With Boltzmann transport at a constant relaxation time (r2SCAN's bands fitted to HSE06's, with spin-orbit coupling), we obtain for PdBr2 (Pnnm, no. 58) (temperature: 600, bands: hse06, doping: 19) a Seebeck coefficient with 10¹⁹ holes per cm³ at 600 K from the bands alone of 486 μV/K, a conductivity mass with 10¹⁹ holes per cm³ at 600 K of 1.90 mₑ, a complexity factor with 10¹⁹ holes per cm³ at 600 K of 1.2, a peak power factor with holes at 600 K for 10 fs of 23.3 μW/(cm K²), a peak power factor with holes at 600 K for 10 fs along the best axis of 45.3 μW/(cm K²) and a ratio of the best axis's peak power factor with holes at 600 K to the worst axis's at that doping of 3.2.